According to DFT-LDA, Ba2VO3 (space group C2/m) (remark: doubtful: it includes the strain energy of another functional's geometry) has a formation energy of -2.30 eV/atom.

At the revTPSS level, W$_{3}$GaC$_{2}$ (space group P6$_{3}$/mmc) (remark: doubtful: it includes the strain energy of another functional's geometry) shows a formation energy of 0.09 eV/atom.

At the MACE-MPA-0 (machine-learned potential) level, Ni$_{3}$Mg (space group I4/mmm) shows a formation energy of -0.05 eV/atom.

At the HSE06 hybrid DFT level, FePd$_{2}$Ni (space group P2/m) (remark: doubtful: it includes the strain energy of another functional's geometry) shows a formation energy of -0.24 eV/atom.